DFT results

Within r2SCAN+rVV10, Pb₃CdSSe₃ (#44) (-0.5% biaxial strain in the (001) plane) is found to have a longest distance from Pb to its first shell of neighbours of 3.026 Å and a strain normal to the (001) plane of 0.274 %.
CaPb2SnTe4 (P2/m) (+2.4% uniaxial strain along [001]) was studied in HSE06, where its longest distance from Pb to its first shell of neighbours equals 3.292 Å and its mean transverse strain equals -0.724 %.
PbSi5 (C2/m) (-1.2% biaxial strain in the (001) plane) was studied in r2SCAN, where its longest distance from Pb to its first shell of neighbours equals 2.644 Å and its strain normal to the (001) plane equals 0.625 %.
PbCO₂Cl (#12) (-1% biaxial strain in the (010) plane) was studied in r2SCAN, where its longest distance from Pb to its first shell of neighbours equals 2.712 Å and its strain normal to the (010) plane equals 0.631 %.
AgPb₂Br₅ (#15) (at 1.5 GPa) was studied in r2SCAN, where its longest distance from Pb to its first shell of neighbours equals 3.436 Å and its change in volume equals -4.269 %.
lead monoxide (PbO) (#62) (-2% biaxial strain in the (100) plane) was studied in r2SCAN+rVV10 (remark: doubtful), where its longest distance from Pb to its first shell of neighbours equals 2.390 Å.
Sr3PbO4 (Amm2) was studied in r2SCAN, where its longest distance from Pb to its first shell of neighbours equals 2.931 Å.
SnPb2O4 (P1) (+3% biaxial strain in the (001) plane) was studied in r2SCAN+rVV10, where its longest distance from Pb to its first shell of neighbours equals 2.271 Å and its strain normal to the (001) plane equals -2.667 %.
Ba₂PbF₆ (#71) was studied in HSE06, where its longest distance from Pb to its first shell of neighbours equals 2.618 Å.
CaPbHf₂O₆ (#44) was studied in r2SCAN, where its longest distance from Pb to its first shell of neighbours equals 2.606 Å.
lead(IV) oxide (PbO₂) (#12) (+3% uniaxial strain along [010]) was studied in r2SCAN, where its longest distance from Pb to its first shell of neighbours equals 2.224 Å and its mean transverse strain equals -1.510 %.
Within r2SCAN, lead sesquioxide (Pb₂O₃) (#14) (+2% uniaxial strain along [100]) is found to have a longest distance from Pb to its first shell of neighbours of 3.088 Å and a mean transverse strain of -0.520 %.